Sc$_4$TeSe$_5$ (C2), +1.2% [100] uniaxial strain
functional: DFT-PBEsol
remark: doubtful
conduction-band effective mass: 1.18 m_e